compound & space group & functional & remark & top optical phonon [cm-1] \\
\hline
AuInTe$_2$ & R3m, #160 & MACE-MPA-0 (machine-learned potential) & without LO-TO splitting & 168 \\